Simulation summary

crystal & symmetry & system & theory & remark & magnetic moment per atom [μ_B/atom] \\
\hline
MnFe3 & Cmmm & - & WC & - & 1.9 \\
Se4V3 & C2/m & - & PBE+rVV10L & - & 0.3 \\
Li2Mn3TaO8 & C2/m & - & vdW-DF & - & 0.3 \\
NiPd & R-3m & - & DFT-PBE & - & 0.5 \\
In2MnO6Ti & P-6m2 & on the lattice of CoIn2TiO6 & DFT (LDA) & - & 0.3 \\
Co2MgO3 & P3m1 & - & LDA+U & not the ground state & 1.0 \\
AgCoCuPd & P3m1 & +0.8% biaxial strain in the (0001) plane & DFT-PBEsol & - & 0.5 \\
FeMn2Ni & P4/mmm & on the lattice of FePt2Ni & DFT-PBE & doubtful & 2.6 \\
ZnMn4O8 & R-3m & - & WC & - & 0.9 \\
LuAg2MnO4 & C2/m & - & DFT-PBE & - & 0.5 \\
CoLa2O6Ti & Fm-3m & - & DFT (LDA) & - & 0.1 \\
antiperovskite Mn3NPd & Pm-3m & - & DFT-PBE & not the ground state & 1.7 \\
CdCo3O4 & P3m1 & - & DFT-PBE & - & 1.1 \\
NaMg14V & P-6m2 & +1.6% biaxial strain in the (0001) plane, other dimensions held & DFT-PBEsol & - & 0.2 \\
BiGaMn6 & P-6m2 & -0.8% uniaxial strain along [0001] & DFT-PBE & - & 1.3 \\
As2Ba2Mn3O2 & I-4m2 & -1% uniaxial strain along [110] & DFT-PBEsol & - & 0.5 \\
CrO4PRb & Pna21 & - & DFT-r2SCAN & - & 0.0 \\
CoFe2Pd & P4/mmm & -1.5% biaxial strain in the (001) plane & DFT-PBEsol & - & 1.9 \\
MnFeCo2Ni4 & Pmm2 & +1% biaxial strain in the (010) plane & DFT-PBE & - & 1.5 \\
CMnNb & Pnc2 & +2.4% uniaxial strain along [001] & DFT-r2SCAN & - & 0.7 \\
Mn2Rh2SbBi3 & Pm & - & vdW-DF2 & - & 0.0 \\
Co2Cu2Ni & Imm2 & -0.5% biaxial strain in the (010) plane & DFT-PBEsol & - & 0.8 \\
cobalt dichloride & - & two-dimensional (2D) nanosheet, +1.2% biaxial strain in its plane & DFT-HSE06 & - & 1.0 \\
Co5Gd2Mn12 & R-3m & - & PBE+U & - & 0.2 \\